Formula	Space group	Case	Theory	Remark	Result
gas-phase dissociation Si(OMe)3(OEt) → Si(OMe)3 + OEt	-	-	PBE0-D3(BJ)//ωB97X-D3(BJ)	not checked against measurements; a structure keeps a stray imaginary mode	bond strength (BDE, 0 K) 5.00 eV
gas-phase dissociative electron attachment e⁻ + tBuNHNH2 → NHtBu⁻ + NH2	-	parent molecule: tert-butylhydrazine	CCSD(T)//ωB97X-D3(BJ)	not checked against measurements	thermochemical threshold at 0 K 1.86 eV
yttrium monosilicide	Cmcm	randomly distributed Si vacancies, 6.2 per 100 lattice sites, or 12% of the Si sites, atoms at rest, averaged over directions	PBEsol + Kubo-Greenwood	not checked against measurements; run without spin, though such a defect may be magnetic	residual resistivity ρ_0 137 micro-ohm cm; residual resistivity per unit defect concentration 22 μΩ cm per % of sites
gaseous InMe3(SMe2)	-	name: (dimethyl sulfide)trimethylindium	B2GP-PLYP-D3(BJ)//ωB97X-D3(BJ)	not checked against measurements; the ion is at best metastable	VDE (fragmented anion, loosely held together) 1.10 eV
diamond-cubic germanium	Fd-3m	substitutional Hg dopant, at the measured lattice, charge -2	DFT (r2SCAN)	-	average Bader charge of 4 Ge atoms 2.5 Å from the defect center 0.06 e; average Bader charge of 11 Ge atoms 4.0 Å from the defect center 0.00 e
amorphous Ga-Zn oxide (Ga:Zn = 2:1)	-	O atom (bonded to 2 Ga and 1 Zn; 3.30 Å from the defect) at interstitial H (charge +1; as a hydroxyl; nearest metals Ga at 2.4 Å, Zn at 2.5 Å, Ga at 2.7 Å, Ga at 2.8 Å and Zn at 2.8 Å)	DFT (r2SCAN)	not checked against measurements; a learned potential made the glass; without the cell's charged background, about 0.2 eV higher per unit of positive charge; with the core hole its sign may differ	initial-state O 1s core-level shift (CLS) from the mean O binding energy in the defect-free film 0.37 eV; O 1s BE shift (initial state only, same atom, defective minus pristine) 0.50 eV
isolated neutral Ar–Cu atom pair	-	lowest electronic state found, positive if the Cu end is positive	scalar-relativistic r2SCAN	-	dipole moment at a separation of 1.1 Å -1.35 D; dipole moment at a separation of 1.2 Å -1.71 D; dipole moment at a separation of 1.3 Å -2.06 D; dipole moment at a separation of 1.4 Å -2.37 D; dipole moment at a separation of 1.5 Å -2.61 D; dipole moment at a separation of 1.6 Å -2.78 D
H3O⁺-assisted cleavage of the Si–N bond of Si(NHSiH3)(NH2)2-NH2 (a Si3N4 model cluster) by HF in water	-	3 further explicit waters, etchant at 1 mol/L, its parts already together, associative path	ωB97M-V/C-PCM//B3LYP-D4	this method missed its lab check	ΔG of the reactant complex vs. separated reactants (25 °C) -41.4 kJ/mol; Gibbs energy of activation Δ‡G for TS1 measured from the isolated reactants (formation of the Si-O bond, 25 °C) -32.6 kJ/mol; ΔG of the first intermediate (adduct) vs. separated reactants at 25 °C -55.8 kJ/mol; relative Gibbs energy of the adduct INT2 (25 °C, separated reactants as zero) -86.2 kJ/mol; TS3 Gibbs energy vs. free reactants (2 H transfers, 25 °C) -62.8 kJ/mol; Gibbs free energy of the third intermediate (adduct) relative to the separated reactants at 25 °C -102.6 kJ/mol
surface-bound CH3CHCHC(CH3)O on silicon-terminated CoSi2(111)	-	-	RPBE//rev-vdW-DF2	the same calculation in rev-vdW-DF2 missed its lab check	adsorption energy E_ads (negative = bound) -0.24 eV; formation energy w.r.t. CH4(g) + H2O(g) + H2(g) 5.73 eV
Si–Si bond cleavage by water in the Si cluster model SiH2(SiH3)-SiH3 in the aqueous phase	-	3 further explicit waters, in pure water, direct path with no adduct	r2SCAN-D4/SMD//B3LYP-D4	this method missed its lab check	ΔG of the reactant complex vs. separated reactants (25 °C) 18.9 kJ/mol; transition-state free energy relative to infinitely separated reactants at 25 °C (Si–O bond forms as Si–Si bond breaks, with 4 H transfers) 124.9 kJ/mol; free energy of the product complex with respect to the isolated reactants at 25 °C -37.6 kJ/mol
the gas-phase reaction SiI3CH3 → CH3 + SiI3	-	-	RPBE//PBE0-D3(BJ)	not checked against measurements	molar reaction enthalpy at 298 K 295.2 kJ/mol
oxygen interstitial (O_i) in a-In-Ga-Zn-O with In:Ga:Zn = 2:1:1	-	at a site where it rests at charge 0 as a peroxide ion, with O bonded to In at 2.25 Å, In at 2.34 Å, and O bonded to In at 2.23 Å, In at 2.29 Å, In at 2.30 Å	HISS	a learned potential made the glass; not checked against measurements, and a related check on crystals missed; one site in one model	E_c − ε(-2/0) 1.13 eV; ε(-2/0) − E_v 1.91 eV
RhSi	Pnma	free-standing 0.58 nm diameter [010] nanowire, 6 atoms per repeat, as Rh3Si3	DFT (r2SCAN)	not checked against measurements	energy ΔE above the bulk crystalline phase (T = 0 K) 1.220 eV/atom; (E − E_bulk)/A at 0 K (A the nominal surface area) 2.08 J/m^2
tantalum trialuminide	I4/mmm	[1-10](112) slip, between atomic planes 2.29 Å apart	PBEsol on r2SCAN geometries	not checked against measurements	unstable SFE with out-of-plane relaxation only 1083 mJ/m²
free-standing (110) film of 11 cation layers cut from zinc blende (F-43m) ZnO	-	indexed on a 4.5 × 4.5 × 4.5 Å cell, bare	PBEsol on r2SCAN+rVV10 geometries	not checked against measurements	γ_surf (mean of both faces) 1.04 J/m^2; energy relative to bulk wurtzite (P63mc) 185.6 meV per cation; energy of the crystal that it was cut from relative to the bulk wurtzite (P63mc) phase 13.9 meV per cation; absolute value of the vacuum-level discontinuity across the film 0.00 eV
gaseous B(OH2)	-	name: aquaboron	ωB97M-V without VV10//ωB97X-D3(BJ)	-	μ_tot 5.08 D
SiH2F2* → SiHF2* + H* on the Si-terminated Mo3Si(110) surface	-	-	r2SCAN+rVV10//rev-vdW-DF2	not checked against measurements	ΔE_rxn (species adsorbed separately) 0.45 eV
addition MoOCl3(g) + SiH4(g) → Mo(SiH3)(OH)Cl3(g)	-	-	CCSD(T)//ωB97X-D3(BJ)	not checked against measurements; its basis overbinds saddles with such heavy atoms, so the barrier is probably too low	activation enthalpy ΔH‡ at 298 K for the doublet pathway from isolated reactants 150.8 kJ/mol
magnesium oxide	Fm-3m	Li-on-Mg substitution complexed with a missing O atom, in its lowest form at each charge	DFT (r2SCAN)	the supercell may bias an open shell's anisotropy; not checked against measurements	min. slope of formation energy vs. (001) biaxial tensile strain across orientational variants of the defect, charge 0 -24 meV/%; (dE_f/dε_∥)_max over orientations, (001) biaxial strain, tension positive, q = 0 -6 meV/%; lowest slope of formation energy vs. tensile strain among defect orientations, uniaxial stress along [110], charge 0 -12 meV/%; rate of change of the formation energy with uniaxial-stress tensile strain along [110], q = 0, highest value over orientations -3 meV/%
N on O's site in amorphous In-Ga-Zn oxide (In:Ga:Zn = 2:3:1)	-	at an O site originally bonded to Ga at 1.87 Å, In at 2.12 Å, In at 2.14 Å, Fermi level at the conduction band minimum, against ½N2 and ½O2	hybrid DFT (HSE06)	a learned potential made the glass; not checked against measurements, and a related check on crystals missed; a single hole may be bound too weakly; one site in one model	E_form, charge state 0 4.62 eV
β-gallium oxide	-	missing O atom complexed with a missing O atom, on the O site with 3 Ga neighbours at a mean 1.91 Å and the O site with 3 Ga neighbours at a mean 1.87 Å, net spin 1 μB at charge +3 and 0 μB at charge +2, in a metastable form at charge +3	DFT (r2SCAN)	one charge is never the lowest (negative U); the pair isn't bound at some charges; one charge would lose its carrier to a band; the host also self-traps holes; such barriers missed their lab check, and real ones can be far lower	classical barrier for hole capture at charge state +2 (configuration-coordinate diagram) 0.31 eV
alpha-beryllium oxide	-	H interstitial migration, path: the lowest for long-range travel within one plane, charge +1	DFT (r2SCAN)	a rival form or path lies close; not checked against measurements	diffusion barrier at -1.5% volume change under isotropic (hydrostatic) strain 0.670 eV; diffusion barrier at +1.5% volume change under isotropic (hydrostatic) strain 0.737 eV; migration barrier E_m (ε_biaxial = -2%, (001) plane) 0.636 eV; migration barrier E_m (ε_biaxial = +2%, (001) plane) 0.747 eV; minimum hopping barrier among orientations at ε = -1% under uniaxial stress σ ∥ [100] 0.651 eV; minimum hopping barrier among orientations at ε = +1% under uniaxial stress σ ∥ [100] 0.694 eV
sinoite (disilicon dinitride oxide)	-	B-on-Si substitution complexed with a H interstitial defect, charge -1, spin 1/2, about C1 symmetry, nucleus: H with 2 O at 2.29 to 2.49 Å and 2 N at 2.59 to 2.63 Å, part of the defect and with the most spin	PBEsol on HSE06 geometries	this charge is never the stable one	¹H Fermi contact coupling 1310 MHz; axial component b of the ¹H hyperfine tensor (with A∥ = a + 2b) -1.54 MHz; ∫(ρ↑ − ρ↓) dV over the atom's Voronoi cell 0.819 electrons
5-layer stack of WS2 in AbA BcB CaC BcB CaC stacking	-	sites lettered from the bottom, anions in capitals	rev-vdW-DF2	not checked against measurements	interlayer distance between the facing atomic planes of layers 1 and 2 from the bottom 3.051 angstrom; interlayer distance between the facing atomic planes of layers 2 and 3 from the bottom 3.050 angstrom; interlayer distance between the facing atomic planes of layers 3 and 4 from the bottom 3.050 angstrom; interlayer distance between the facing atomic planes of layers 4 and 5 from the bottom 3.051 angstrom
the (11-25) twin boundary in WC-type MoP	-	-	LAK + Landauer transport	the same calculation in r2SCAN missed its lab check on pure metals' clean boundaries	specific resistance 1.89 fΩ m²; average probability of electron reflection 57.4 %; G/A (Landauer) 0.3041 ×10¹⁵ S/m²
single Na atom on freestanding 1T-HfS2 monolayer with one S vacancy in the top S layer	-	-	HSE06+rVV10 on r2SCAN+rVV10 geometries	the same calculation in r2SCAN+rVV10 missed its lab check; a site away from the opening is lower	E_sheet + E_free atom − E_sheet+atom at the most stable site 2.19 eV; lowest-energy-site energy with respect to an adatom on the pristine monolayer 0.07 eV
the gas-phase dissociative electron attachment e⁻ + AlCl(NiPr2) → AlCl + NiPr2⁻	-	-	r2SCAN-D4//ωB97X-D3(BJ)	not checked against measurements	thermochemical threshold at 0 K 1.29 eV
short-circuited RuO2(101)/GaN(0001)/RuO2(101) capacitor with a wurtzite film and O-terminated electrodes	-	8 cation planes thick, rutile RuO2 strained to fit the film, single domain	r2SCAN+rVV10	not checked against measurements; the electrode is strained by up to 5.2%; an electrode reconstructed; an interface reacted	polarisation along the film normal at mid-thickness as a proportion of its bulk value 98 %
the gas-phase ligand exchange Rh(acac)(cod) + BH3 → RhH(cod) + BH2OC(CH3)(CHC(CH3)(O))	-	acac: acetylacetonate, cod: 1,5-cyclooctadiene	transition-state theory with Eckart tunneling on ωB97M-V//ωB97X-D3(BJ)	not checked against measurements; a lower saddle may exist; overstated, as the saddle lies below the reactants	common logarithm of the limiting high-pressure reaction probability per collision at 100 °C -4.6; common logarithm of the limiting high-pressure reaction probability per collision at 200 °C -4.6; common logarithm of the limiting high-pressure reaction probability per collision at 300 °C -4.6; common logarithm of the limiting high-pressure reaction probability per collision at 400 °C -4.6
bare TiN(100)	-	tricarbonyl(1,3-cyclohexadiene)ruthenium adsorbed on a full inhibitor layer of butanethiol (bound by BuSH → C4H9S* + ½ H2; 5.6 per nm²), 1.78 nm² cell	rev-vdW-DF2//r2SCAN+rVV10	not checked against measurements; its electronic state is in doubt; the reference layer relaxed to a lower form	molecular adsorption energy, E(surface + molecule) − E(surface) − E(molecule) -0.36 eV
aqueous oxidation of the Ge-Ge bond of Ge(SiH3)2(OH)-GeH3 (a cluster model of SiGe) by peracetic acid	-	3 further explicit waters, etchant at 1 mol/L, one-step oxidation	ωB97M-V/SMD//B3LYP-D4	this method missed its lab check; B3LYP-D4 and ωB97M-V disagree, so the saddle may be misplaced; probably too high, as this functional overestimates saddles with a long O-O bond; ωB97M-V's barriers for Ge and SiGe are far above those from measured etch rates	electronic part (gas phase) of the Gibbs activation barrier at 25 °C 55.2 kJ/mol; implicit solvation contribution to the free energy barrier at 25 °C 16.7 kJ/mol; ZPE part of the Gibbs barrier (25 °C) 2.6 kJ/mol; thermal enthalpy part of the Gibbs energy barrier at 25 °C -0.1 kJ/mol; entropy correction (-TΔS) to the Gibbs activation energy at 25 °C 57.5 kJ/mol
Ag_3 on Si(111):CH3, one CH3 per outermost Si atom	-	lowest form found, unreacted with the surface	rev-vdW-DF2	the same calculation in r2SCAN+rVV10 missed its lab check; may include a change of the surface itself	single-atom removal energy, referenced to an isolated adatom on the surface 0.87 eV